Task: estimate the r²SCAN+D3(BJ) result for the (001) surface of Ti5In6 in Immm (19.8 Å film).
Answer: D(E) averaged from about 0.2 eV below to about 0.2 eV above E<sub>F</sub> 0.846 states/eV per atom